SnGe₃S₂Se₂ in Pm, monoclinic, neutral Ge_{S} (next to 1 Ge and 2 Sn), 32 atoms per supercell, pure elements as reference
functional: r2SCAN+rVV10
remark: doubtful: it includes the strain energy of another functional's geometry
formation energy: 2.9 eV

β-tin(110) surface, 8.4 Å thick
functional: WC
remark: doubtful
density of states within about 0.2 eV of the Fermi level: 0.658 states/eV per atom

AgAl3 in R-3m, (010) surface, 5.8 Å film
functional: EAM (force field)
surface energy: 1.1 J/m2

potassium lanthanum titanium oxide (KLaTi₂O₆) in I4̄2m, tetragonal
functional: DFT-PBEsol
lattice constant a: 5.463 Å
lattice constant c: 7.843 Å
density: 5.246 g/cm³
mean distance to the nearest neighbour: 2.078 Å
shortest distance between two atoms: 1.954 Å

PtNiGeSi(110) surface in P4mm, tetragonal, 9.4 Å thick
functional: DFT (r2SCAN)
work function: 4.8 eV

InGa₂P₂Sb(100) surface in I4̄m2, tetragonal, 4.1 Å thick
functional: DFT-PBEsol
calculated smallest direct gap: 0.780 eV

cubic boron arsenide(110) surface in F4̄3m, cubic, 5.1 Å thick
functional: DFT (r2SCAN)
work function: 5.7 eV

WMoS₃Te in Pm, monoclinic
functional: PET-OMat-S+D3(BJ) (machine-learned potential)
formation energy: -0.8 eV/atom